| crystal | space group | case | theory | remark | result | lab value |
|---|---|---|---|---|---|---|
| CoIr | P-6m2 | 1/1 SL | GGA-PBEsol | not the ground state | calculated band gap 0.0 eV | - |
| CoPtNi2Cu2 | P3m1 | 1 + 1 superlattice | GGA-PBEsol | - | density of electronic states g(E) within roughly 0.4 eV on either side of the Fermi level 1.073 states/eV per atom; DOS spin polarization near EF -52.40 %; largest single-site spin moment (m_max) 1.672 μB | - |
| SnBiSbS4 | - | sheet, two layers, parallel, S over S | rev-vdW-DF2 | - | lattice parameter along the a axis 3.991 angstrom; average nearest-neighbor distance ⟨dNN⟩ 2.783 angstrom; distance between the outermost atomic planes 23.63 angstrom; distance between the centres of the two layers 13.61 angstrom | - |
| LuZr | P-3m1 | 4/4 SL | GGA-PBE | - | density of electronic states g(E) within roughly 0.4 eV on either side of the Fermi level 1.307 states/eV per atom | - |
| bismuth sulphide | - | nanosheet, parallel-stacked bilayer, S on top of S | PBEsol+D3(BJ) | - | electron affinity χ 5.1 eV | - |
| Mo2TeSSe2 | R3m | 1/1 SL | PET-OMAD-S+D3(BJ) (machine-learned potential) | - | elastic tensor component C44 28.91 GPa; Voigt-Reuss-Hill Poisson ratio ν_VRH 0.244 | - |
| Bi2Te3 | - | sheet | HSEsol | - | electron affinity χ 4.3 eV | - |
| PbI2 | - | sheet, two layers, parallel, I over I | revPBE+D3 | - | valence band maximum below the vacuum level 6.2 eV | - |
| HfTiTa2Nb2C6 | P3m1 | 2/2 SL | r2SCAN meta-GGA | - | density of electronic states g(E) within roughly 0.4 eV on either side of the Fermi level 0.287 states/eV per atom | - |
| A-type Y2O3 | P-3m1 | - | PBE0@PBE | - | calculated band gap 6.7 eV | Y2O3 (Ia-3): band gap = 5.6 eV (approximate value) |
| EuIn2Ge2 | P4mm | - | GGA-PBE | - | density of electronic states g(E) within roughly 0.4 eV on either side of the Fermi level 0.518 states/eV per atom; DOS spin polarization near EF 63.76 %; largest single-site spin moment (m_max) 6.725 μB | - |
| NiPt2 | Fm-3m | - | GGA-PBE | - | net magnetization 0.5 Bohr magnetons per atom | - |